With B3LYP-D4/C-PCM, we obtain for the second transition state in the aqueous cleavage of the Ge-O bond of Ge(GeH3)(OH)2-OGeH3 (a cluster model of germanium's native oxide) by OH⁻ (3 further explicit waters, etchant at 1 mol/L, associative path; at this point: Ge-O breaks) a Ge-O distance (bond to the leaving group) of 2.453 Å and a magnitude of the imaginary frequency of 85 cm-1. With B3LYP-D4/C-PCM, we obtain for the second transition state in the aqueous cleavage of the Ge-O bond of Ge(OH)3-OSiH3 (a cluster model of SiGe's oxide) by HF (6 further explicit waters, etchant at 1 mol/L, associative path; at this point: 2 H transfers) a Ge-O distance (bond to the leaving group) of 1.973 Å and a magnitude of the imaginary frequency of 553 cm-1. With B3LYP-D4/C-PCM, we obtain for the intermediate in the aqueous cleavage of the Ge-O bond of Ge(OH)3-OSiH3 (a cluster model of SiGe's oxide) by HF2⁻ (6 further explicit waters, etchant at 1 mol/L, associative path; at this point: adduct) a Ge-O distance (bond to the leaving group) of 1.906 Å, a Ge-F distance (new bond) of 1.861 Å and an angle between the new bond and the bond to the leaving group of 177 degrees. With B3LYP-D4/C-PCM, we obtain for the first transition state in the aqueous cleavage of the Ge-O bond of Ge(OH)3-OSiH3 (a cluster model of SiGe's oxide) by acid hydrolysis with H3O⁺ (2 further explicit waters, etchant at 1 mol/L, associative path; at this point: Ge-O forms and H transfer) a Ge-O distance (bond to the leaving group) of 1.798 Å, a magnitude of the imaginary frequency of 349 cm-1, a Ge-O distance (forming bond) of 2.577 Å and an angle between the forming bond and the bond to the leaving group of 180 degrees. With B3LYP-D4/C-PCM, we obtain for the second transition state in the aqueous cleavage of the Ge-O bond of Ge(GeH3)3-OGeH3 (a cluster model of germanium's native oxide) by acid hydrolysis with H3O⁺ (3 further explicit waters, etchant at 1 mol/L, associative path; at this point: Ge-O breaks and H transfer) a Ge-O distance (bond to the leaving group) of 2.734 Å and a magnitude of the imaginary frequency of 470 cm-1. Calculations on transition state 1 of the Ge(OH)3-OGe(OH)3 + HF2⁻ reaction in water (Ge–O scission, cluster model of GeO2) (4 further explicit waters, etchant at 1 mol/L, associative path; at this point: Ge-F forms) with B3LYP-D4/C-PCM yield a Ge-O distance (bond to the leaving group) of 1.784 Å, a magnitude of the imaginary frequency of 101 cm-1, a Ge-F distance (forming bond) of 2.503 Å and an angle between the forming bond and the bond to the leaving group of 85 degrees. With B3LYP-D4/C-PCM, we obtain for the intermediate in the aqueous cleavage of the Ge-O bond of GeH2(GeH3)-OH (a cluster model of germanium) by acid hydrolysis with H3O⁺ (3 further explicit waters, etchant at 1 mol/L, associative path; at this point: adduct) a Ge-O distance (bond to the leaving group) of 2.016 Å.